Simulation summary

[PBEsol+SOC] monoclinic Cr₂FeSe₄ (space group C2/m, monoclinic): magnetic moment = 0.8 μB/atom
[r2SCAN meta-GGA] rhombohedral RuLaBa₂O₆ (space group R3̄, rhombohedral), substitutional Ta impurity at the Ba site, site fraction 1/6: change in volume per atom = -2.225 %
[HISS] hexagonal Cu₂NiCo₃ (space group P6̄m2, hexagonal), (112̄0) face, 3.7-Å-thick slab (remark: doubtful: it includes the strain energy of another functional's geometry): surface energy = 1.3 J/m2
[PET-OMat-S (machine-learned potential)] Ti3GaN (space group P4/mbm): elastic constant C44 = 38.50 GPa, Poisson's ratio (Hill average) = 0.331, longitudinal speed of sound in a polycrystal = 6.581 km/s, transverse speed of sound in a polycrystal = 3.305 km/s, elastic Debye temperature = 459.4 K
[optB88-vdW] monoclinic LiH₂N (space group C2/c, monoclinic), 2D form, 1L nanosheet: calculated band gap = 3.3 eV
[DFT (PBEsol)] Zr2ZnIn (space group I4/mmm): elastic Debye temperature = 296.8 K
[r2SCAN meta-GGA] ilmenite-type SnZnO₃ (space group R3̄, rhombohedral), substitutional Se impurity at the Sn site, site fraction 1/8: substitution energy = 4.7 eV
[DFT-LDA] cubic HInO₂ (space group P2₁3, cubic), substitutional Tl impurity at the In site, site fraction 1/8 (remark: doubtful: it includes the strain energy of another functional's geometry): substitution energy = 2.5 eV
[MS-B86bl] tetragonal GaZn₂Ru₄Ge (space group P4/mmm, tetragonal), substitutional Al impurity at the Ge site, site fraction 1/4: density of states within about 0.4 eV of the Fermi level = 1.013 states/eV per atom
[DFT-LDA] Sc7NiI12 (space group R-3): largest spin moment on one atom = 0.000 μB
[SevenNet-l3i5 (machine-learned potential)] cubic IrMn₂Si (space group F4̄3m, cubic): formation energy = -0.4 eV/atom
[r2SCAN meta-GGA] orthorhombic ZrGeSiN₄ (space group I2₁2₁2₁, orthorhombic), substitutional Bi impurity at the Ge site, site fraction 1/4 (remark: doubtful): net spin moment of the cell = 0.500 μB, largest spin moment on one atom = 0.116 μB